{"compound": "AuCs4I7", "space_group": "C2/m, no. 12", "method": "r2SCAN+rVV10", "E_f [eV atom⁻¹]": -1.2}
{"compound": "CaRbSbS4", "space_group": "P2_1/m, no. 11", "method": "r2SCAN+rVV10", "E_f [eV atom⁻¹]": -1.2}
{"compound": "Cu3AuAl2", "space_group": "C2/m", "method": "r²SCAN", "E_f [eV atom⁻¹]": -0.2}
{"compound": "In3Zr12Hf", "space_group": "P4/mmm, no. 123", "method": "r²SCAN", "E_f [eV atom⁻¹]": -0.2}
{"compound": "Cs3Sm2AcSe6", "space_group": "C2/m", "method": "r2SCAN+rVV10", "E_f [eV atom⁻¹]": -2.1}
{"compound": "Y2GaGe", "space_group": "Amm2", "method": "r²SCAN", "E_f [eV atom⁻¹]": -0.9}
{"compound": "CuRbF5", "space_group": "P4/mmm, no. 123", "method": "r²SCAN", "E_f [eV atom⁻¹]": -1.9}
{"compound": "AlCuAg2O4", "space_group": "P2/m, no. 10", "method": "r2SCAN+U", "E_f [eV atom⁻¹]": -1.4}
{"compound": "RhCoSb2", "space_group": "Pmma, no. 51", "method": "r²SCAN", "E_f [eV atom⁻¹]": -0.3}
{"compound": "C16H14N4NiO6S4", "space_group": "P-1", "method": "r2SCAN+rVV10", "E_f [eV atom⁻¹]": -0.2}
{"compound": "MoTa7", "space_group": "Pmmm, no. 47", "method": "r²SCAN", "E_f [eV atom⁻¹]": 0.0}
{"compound": "SrIr2Ga2", "space_group": "P4/nmm", "method": "r²SCAN", "E_f [eV atom⁻¹]": -0.6}